AlHMe2 adsorbed on bare NiAl(110), coverage 1.08 per nm², intact / vdW-DF2 (remark: partly dissociated, with a bond stretched by over 18%) / shortest bond from adsorbate H to surface Ni: 1.59 Å
H adatom on a bare Ni(111) slab, areal density of adsorbates: 1.20 nm⁻² / r2SCAN+rVV10 / shortest bond from adsorbate H to surface Ni: 1.69 Å